DFT results

r2SCAN+rVV10 run on (Lu, Nb)-codoped t-ZrO2 (P42/nmc) with dopants on 3.12% and 3.12% of cation sites, respectively, fully relaxed Zr30LuNbO64 supercell, one special quasi-random structure finished: average Z*_Born(Lu) = 3.98 e, average Z*_Born(Zr) = 5.46 e, average Z*_Born(Nb) = 6.09 e, average Z*_Born(O) = -2.72 e
r2SCAN+rVV10 run on tetragonal (P42/nmc) ZrO2 with Lu on 12.5% of the cation sites and Ta on 12.5% of the cation sites, stress-free, one quasi-random Zr24Lu4Ta4O64 cell finished: average Z*_Born(Lu) = 4.00 e, average Z*_Born(Zr) = 5.45 e, average Z*_Born(Ta) = 6.05 e, average Z*_Born(O) = -2.67 e
r2SCAN+rVV10 run on Hf0.5Zr0.5O2:Lu,Ta (6.25 and 6.25 cat%, respectively) in the monoclinic P21/c phase, fully relaxed Hf14Zr14Lu2Ta2O64 supercell, one special quasi-random structure finished: average Z*_Born(Lu) = 3.87 e, average Z*_Born(Hf) = 5.19 e, average Z*_Born(Zr) = 5.27 e, average Z*_Born(Ta) = 6.27 e, average Z*_Born(O) = -2.60 e
r2SCAN+rVV10 run on monoclinic (P21/c) Hf0.5Zr0.5O2 with Lu on 12.5% of the cation sites and Ta on 12.5% of the cation sites, stress-free, one quasi-random Hf12Zr12Lu4Ta4O64 cell finished: average Z*_Born(Lu) = 3.85 e, average Z*_Born(Hf) = 5.21 e, average Z*_Born(Zr) = 5.27 e, average Z*_Born(Ta) = 6.25 e, average Z*_Born(O) = -2.60 e
r2SCAN+rVV10 run on charge-compensated Lu-doped tetragonal ZrO2 (P42/nmc) with Lu on 6.25% of cation sites and vacancies on 1.56% of O sites, coherent with the (001) plane of the polar phase at -2% biaxial strain, in its own most stable orientation, one SQS supercell (Zr30Lu2O63) finished: average Z*_Born(Lu) = 3.97 e, average Z*_Born(Zr) = 5.44 e, average Z*_Born(O) = -2.72 e
r2SCAN+rVV10 run on (Lu, Nb)-codoped t-HfO2 (P42/nmc) with dopants on 6.25% and 6.25% of cation sites, respectively, fully relaxed Hf28Lu2Nb2O64 supercell, one special quasi-random structure (remark: the tetragonal cell is distorted, and is tetragonal only on average; the cell is held, and may deform if free) finished: average Z*_Born(Lu) = 3.95 e, average Z*_Born(Hf) = 5.29 e, average Z*_Born(Nb) = 6.01 e, average Z*_Born(O) = -2.62 e
r2SCAN+rVV10 run on (Lu, Nb)-codoped t-Hf0.5Zr0.5O2 (P42/nmc) with dopants on 12.5% and 12.5% of cation sites, respectively, fully relaxed Hf12Zr12Lu4Nb4O64 supercell, one special quasi-random structure finished: average Z*_Born(Lu) = 4.00 e, average Z*_Born(Hf) = 5.35 e, average Z*_Born(Zr) = 5.43 e, average Z*_Born(Nb) = 5.97 e, average Z*_Born(O) = -2.65 e
r2SCAN+rVV10 run on vacancy-compensated Lu-doped Pca2₁ ZrO2, Lu on 6.25% of cation sites and vacancies on 1.56% of O sites, fully relaxed Zr30Lu2O63 supercell, one special quasi-random structure finished: average Z*_Born(Lu) = 3.87 e, average Z*_Born(Zr) = 5.34 e, average Z*_Born(O) = -2.67 e
r2SCAN+rVV10 run on vacancy-compensated Lu-doped Pca2₁ HfO2, Lu on 18.8% of cation sites and vacancies on 4.69% of O sites, fully relaxed Hf26Lu6O61 supercell, one special quasi-random structure (remark: the polar phase is strongly distorted; a more distorted form of the stress-free polar phase is lower) finished: average Z*_Born(Lu) = 3.83 e, average Z*_Born(Hf) = 5.10 e, average Z*_Born(O) = -2.55 e
r2SCAN+rVV10 run on P21/c Hf0.5Zr0.5O2 with 6.25% of the cations replaced by Lu, charge-balanced by O vacancies at 1.56% site concentration, coherent with the (001) plane of the polar phase at +2% biaxial strain, in its own most stable orientation, one SQS supercell (Hf15Zr15Lu2O63) finished: average Z*_Born(Lu) = 3.78 e, average Z*_Born(Hf) = 5.14 e, average Z*_Born(Zr) = 5.23 e, average Z*_Born(O) = -2.59 e